{"compound": "β-gallium sesquioxide", "space_group": "C2/m, #12", "system": "Li_{Ga}-Si_{Ga} pair, charge +1, at a 4-fold site of Ga, C1 symmetry, local vibrational mode: the highest of 3, mainly a stretch of O-Si", "method": "r2SCAN meta-GGA", "remark": "its lab check passed, but had no case like this", "vibrational frequency in the harmonic approximation [1/cm]": 980, "harmonic vibrational frequency with silicon-30 substituted for the defect's silicon-28 atom [1/cm]": 969, "¹⁸O-labelled mode wavenumber in the harmonic approximation (label replacing one ¹⁶O at 1.60 Å from the Si of the defect) [1/cm]": 948}
{"compound": "(2×1) Ge(100) with one hydrogen atom chemisorbed on each atom of the surface dimers", "system": "etch step (*Ge)2(*GeH)Ge(NH2) + HCl(g) → (*Ge)2GeCl(NH2) + *GeH2 (HCl breaking the Ge-Ge dimer bond), 1.28 nm² cell", "method": "transition-state theory on HSE06-D3(BJ)//r2SCAN+rVV10 with a ωB97M-V cluster correction", "remark": "r2SCAN+rVV10 missed its lab check on barriers; a higher saddle may lie on the way; a proton is already shared or passed in the adsorbed state", "log₁₀ of the surface reaction rate constant k (s⁻¹) from the adsorbed state at 25 °C": -17.5, "log₁₀ of the surface reaction rate constant k (s⁻¹) from the adsorbed state at 250 °C": -4.2, "log₁₀ of the surface reaction rate constant k (s⁻¹) from the adsorbed state at 600 °C": 2.9}
{"compound": "amorphous In-Ga-Zn-O (In:Ga:Zn = 2:1:2)", "system": "Zn atom (bonded to 4 O; 2.55 Å from the defect) at interstitial H (charge +1; as a hydroxyl; nearest metals Zn at 2.5 Å, Ga at 2.5 Å, Zn at 2.5 Å, In at 2.7 Å and In at 2.7 Å)", "method": "LAK on r2SCAN geometries", "remark": "such values missed their lab check; a learned potential made the glass; includes a lasting rearrangement of the glass", "C_Q (e²qQ/h) of ⁶⁷Zn [MHz]": -24.0}
{"compound": "AlCl3* on Al3Ta(110) (Al-terminated) with 15.1 F per nm² pre-adsorbed", "system": "1.4 nm² cell", "method": "r2SCAN+rVV10//rev-vdW-DF2", "remark": "the same calculation in rev-vdW-DF2 missed its lab check on clean surfaces; the surface itself rearranges; the layer rearranges into a lower form than its reference; it may split as it lands; the search may have missed a lower arrangement of the layer; may include a further rebuilding of the surface; it binds differently on the clean surface", "change in adsorption energy relative to the clean surface (positive = weaker binding) [eV]": 0.83}